Computed values

Na2LaAcS4 (P2/m) / r2SCAN + SOC / valence spin splitting: 0.00 meV / valence spin splitting coefficient α: 0.00 eV Å / conduction spin splitting: 0.00 meV / conduction spin splitting coefficient α: 0.00 eV Å
C2H4F2O6Pb2S2 (C2/c) / r2SCAN + SOC / valence spin splitting: 0.00 meV / valence spin splitting coefficient α: 0.00 eV Å / conduction spin splitting: 0.00 meV / conduction spin splitting coefficient α: 0.00 eV Å
As1 B2 Li1 O6 (R-3) / r2SCAN + SOC / valence spin splitting: 0.00 meV / valence spin splitting coefficient α: 0.00 eV Å / conduction spin splitting: 0.00 meV / conduction spin splitting coefficient α: 0.00 eV Å
Cl6 Cs2 K3 Na1 (C2/m) / r2SCAN + SOC / valence spin splitting: 0.00 meV / valence spin splitting coefficient α: 0.00 eV Å / conduction spin splitting: 0.00 meV / conduction spin splitting coefficient α: 0.00 eV Å
C18H14BrNO2S (P-1) / r2SCAN + SOC / valence spin splitting: 0.00 meV / valence spin splitting coefficient α: 0.00 eV Å / conduction spin splitting: 0.00 meV / conduction spin splitting coefficient α: 0.00 eV Å
O6 Te1 Y2 (P2_1/c) / r2SCAN + SOC / valence spin splitting: 0.00 meV / valence spin splitting coefficient α: 0.00 eV Å / conduction spin splitting: 0.00 meV / conduction spin splitting coefficient α: 0.00 eV Å
La2 O5 Ra1 Zn1 (I4/mcm) / r2SCAN + SOC / valence spin splitting: 0.00 meV / valence spin splitting coefficient α: 0.00 eV Å / conduction spin splitting: 0.00 meV / conduction spin splitting coefficient α: 0.00 eV Å
Ba1 Cu1 La1 Te3 (Pnma) / r2SCAN + SOC / valence spin splitting: 0.00 meV / valence spin splitting coefficient α: 0.00 eV Å / conduction spin splitting: 0.00 meV / conduction spin splitting coefficient α: 0.00 eV Å
C18H12F3NO3 (P-1) / r2SCAN + SOC / valence spin splitting: 0.00 meV / valence spin splitting coefficient α: 0.00 eV Å / conduction spin splitting: 0.00 meV / conduction spin splitting coefficient α: 0.00 eV Å
Tl2AgScCl6 (I4/m) / r2SCAN + SOC / valence spin splitting: 0.00 meV / valence spin splitting coefficient α: 0.00 eV Å / conduction spin splitting: 0.00 meV / conduction spin splitting coefficient α: 0.00 eV Å
C8H8ClCuN2 (P-1) / r2SCAN + SOC / valence spin splitting: 0.00 meV / valence spin splitting coefficient α: 0.00 eV Å / conduction spin splitting: 0.00 meV / conduction spin splitting coefficient α: 0.00 eV Å
Br4 Hf1 (P2/c) / r2SCAN + SOC / valence spin splitting: 0.00 meV / valence spin splitting coefficient α: 0.00 eV Å / conduction spin splitting: 0.00 meV / conduction spin splitting coefficient α: 0.00 eV Å
Bi1 Cr2 O8 Rb1 (Pnna) / r2SCAN + SOC / valence spin splitting: 0.00 meV / valence spin splitting coefficient α: 0.00 eV Å / conduction spin splitting: 0.00 meV / conduction spin splitting coefficient α: 0.00 eV Å
Cl2 F6 K3 Ta1 (P-3m1) / r2SCAN + SOC / valence spin splitting: 0.00 meV / valence spin splitting coefficient α: 0.00 eV Å / conduction split off energy: 0.47 eV / conduction spin splitting: 0.00 meV / conduction spin splitting coefficient α: 0.00 eV Å
monoclinic CaC2-III / r2SCAN + SOC / valence spin splitting: 0.00 meV / valence spin splitting coefficient α: 0.00 eV Å / conduction spin splitting: 0.00 meV / conduction spin splitting coefficient α: 0.00 eV Å
B2 S4 Sn1 (Cccm) / r2SCAN + SOC / valence spin splitting: 0.00 meV / valence spin splitting coefficient α: 0.00 eV Å / conduction spin splitting: 0.00 meV / conduction spin splitting coefficient α: 0.00 eV Å
Ag2 Sc1 Se4 Y1 (P2/m) / r2SCAN + SOC / valence spin splitting: 0.00 meV / valence spin splitting coefficient α: 0.00 eV Å / conduction spin splitting: 0.00 meV / conduction spin splitting coefficient α: 0.00 eV Å
Hf1 I1 N1 (Pmmn) / r2SCAN + SOC / valence spin splitting: 0.00 meV / valence spin splitting coefficient α: 0.00 eV Å / conduction spin splitting: 0.00 meV / conduction spin splitting coefficient α: 0.00 eV Å
As1 Se1 Te1 (C2/m) / r2SCAN + SOC / valence spin splitting: 0.00 meV / valence spin splitting coefficient α: 0.00 eV Å / conduction spin splitting: 0.00 meV / conduction spin splitting coefficient α: 0.00 eV Å
B2 Rb2 S7 (C2/c) / r2SCAN + SOC / valence spin splitting: 0.00 meV / valence spin splitting coefficient α: 0.00 eV Å / conduction spin splitting: 0.00 meV / conduction spin splitting coefficient α: 0.00 eV Å
Mo1 O9 Sc2 Sr3 (C2/m) / r2SCAN + SOC / valence spin splitting: 0.00 meV / valence spin splitting coefficient α: 0.00 eV Å / conduction spin splitting: 0.00 meV / conduction spin splitting coefficient α: 0.00 eV Å
Br6 K2 Sn1 Tl2 (C2/m) / r2SCAN + SOC / valence spin splitting: 0.00 meV / valence spin splitting coefficient α: 0.00 eV Å / conduction spin splitting: 0.00 meV / conduction spin splitting coefficient α: 0.00 eV Å
Cs8 P2 S1 (Immm) / r2SCAN + SOC / valence spin splitting: 0.00 meV / valence spin splitting coefficient α: 0.00 eV Å / conduction spin splitting: 0.00 meV / conduction spin splitting coefficient α: 0.00 eV Å
12R-PbI2 / r2SCAN + SOC / valence spin splitting: 0.00 meV / valence spin splitting coefficient α: 0.00 eV Å / conduction spin splitting: 0.00 meV / conduction spin splitting coefficient α: 0.00 eV Å
Ag3 F6 Sc1 (P6_322) / r2SCAN + SOC / valence spin splitting: 36 meV / valence spin splitting coefficient α: 0.19 eV Å / conduction spin splitting: 0.00 meV
Ag2 F6 In1 Na1 (P2_1/c) / r2SCAN + SOC / valence spin splitting: 0.00 meV / valence spin splitting coefficient α: 0.00 eV Å / conduction spin splitting: 0.00 meV / conduction spin splitting coefficient α: 0.00 eV Å
Cs2 H6 O6 Si1 (R-3) / r2SCAN + SOC / valence spin splitting: 0.00 meV / valence spin splitting coefficient α: 0.00 eV Å / conduction spin splitting: 0.00 meV / conduction spin splitting coefficient α: 0.00 eV Å
monoclinic Li3In2(PO4)3 / r2SCAN + SOC / valence spin splitting: 0.00 meV / valence spin splitting coefficient α: 0.00 eV Å / conduction spin splitting: 0.00 meV / conduction spin splitting coefficient α: 0.00 eV Å
MgSiO3 post-perovskite / r2SCAN + SOC / valence spin splitting: 0.00 meV / valence spin splitting coefficient α: 0.00 eV Å / conduction spin splitting: 0.00 meV / conduction spin splitting coefficient α: 0.00 eV Å
Sr2TaO3N (Cmcm) / r2SCAN + SOC / valence spin splitting: 0.00 meV / valence spin splitting coefficient α: 0.00 eV Å / conduction spin splitting: 0.00 meV / conduction spin splitting coefficient α: 0.00 eV Å
Bi2 Cu1 S5 Sc1 (Cmc2_1) / r2SCAN + SOC / valence spin splitting: 0.00 meV / valence spin splitting coefficient α: 0.05 eV Å / conduction spin splitting: 53 meV / conduction spin splitting coefficient α: 0.66 eV Å
Bi1 La1 O3 (C2/c) / r2SCAN + SOC / valence spin splitting: 0.00 meV / valence spin splitting coefficient α: 0.00 eV Å / conduction spin splitting: 0.00 meV / conduction spin splitting coefficient α: 0.00 eV Å